Computed values

| compound | symmetry | system | functional | E_vac − E_VBM [eV] |
|---|---|---|---|---|
| CrClBr2 | C2/m | sheet, 2 layers | HSE06 | 7.6 |
| Cs2LiSb | Cmcm | (010) surface, 17.5 Å film | GGA-PBEsol | 2.4 |